{"compound": "AsSeCl", "system": "Vac_Cl⁰ center in a sheet, 36-atom host supercell", "method": "HSE06", "remark": "doubtful", "E_vac − E_CBM [eV]": 4.89}
{"compound": "BaLaS2F", "space_group": "P4/nmm", "system": "(100) surface, 8.3 Å film", "method": "PBEsol+D3(BJ)", "E_vac − E_CBM [eV]": 3.58}